Crystal  Symmetry  System  Method  Remark  Surface energy γ [J/m^2]  lab value
InGaS₃(10-10) surface  R32  film thickness 5.5 Å  DFT-PBEsol  -  0.18  -
SrCl₂(100) surface  Pnnm  film thickness 16.5 Å  BLYP  doubtful: it includes the strain energy of another functional's geometry  0.21  -
Co(111) surface  Fm-3m  film thickness 6.1 Å  DFT-PBEsol  doubtful: it includes the strain energy of another functional's geometry  2.50  Co (Fm-3m): mean surface energy 2.282 J/m² (high temperature, near melting point)
WC-type NbN  P-6m2  (11-20) surface, 5.8 Å film  r2SCAN+rVV10  -  3.46  -